crystal  system  theory  remark  binding energy before reaction (negative if bound) [eV]  ΔE_rxn from the separated reactants to the separated products [eV]  pre-desorption reaction energy, from separated reactants to adsorbed products [eV]  product desorption energy [eV]
Si(100)-(2×1), with one H on each dimer atom  reaction Si-H* + SiH2I2 → Si-SiH2I* + HI (ligand exchange on a hydrogen-ended surface), 1.18 nm² cell  r²SCAN+rVV10  not checked against measurements  -0.37  0.43  0.23  0.21
non-crystalline SiO2 with 4.1 surface OH per nm²  reaction O-SiMe2(NMe2)* + H2O → O-SiMe2(OH)* + HNMe2 (co-reactant's ligand exchange; following O-H* + SiMe2(NMe2)2 → O-SiMe2(NMe2)* + HNMe2; the grafted Si is bonded to one O of the surface), 1.45 nm² surface cell  ωB97M-V//r²SCAN+rVV10 with a CCSD(T) cluster correction  not checked against measurements; one patch of a glass that a learned potential made  -0.51  -0.41  -0.76  0.35